compound & space group & method & remark & enthalpy of formation [eV/atom] \\
\hline
ReMoTe4 & Cm, #8 & r2SCAN+rVV10 & doubtful: it includes the strain energy of another functional's geometry & -0.08 \\